| Formula | Case | Method | Remark | Bader charge on Mo in the ground state [e] | Bader charge on core-ionised Mo, counting the hole's positive charge [e] |
|---|---|---|---|---|---|
| Mo(110), with half a layer of O in threefold hollows (2×1) | surface Mo atom (bonded to O and 10 Mo, and to O and C of the adsorbate; 1.1 Å below the adsorbate-free surface's top heavy atom) beside intact adsorbed W(CO)6, coverage 0.89 per nm² | r2SCAN on r2SCAN+rVV10 geometries | at best metastable, as a reacted form is lower | 0.66 | 0.21 |